Calculated properties

- HfO2 (Pca21), Si on Hf's site next to a vacancy of O, charge -3, spin 1/2, on the O site with 3 Hf at a mean 2.10 Å, about C1 symmetry, nucleus: O with 3 Hf at 2.06 to 2.11 Å, 2.93 Å from the atom with the most spin: DFT-HSE06 (remark: the electron may be partly the host's own; the sign means little, as η is near 1) ¹⁷O quadrupolar coupling constant CQ 1.80 MHz, nuclear quadrupole coupling asymmetry η 0.96